Calculated properties

We ran HSE12s on the (010) face of SrAgAl2Si in Imm2 (d_slab = 6.6 Å) (remark: doubtful: it includes the strain energy of another functional's geometry) and found that its surface energy is 0.93 J/m2.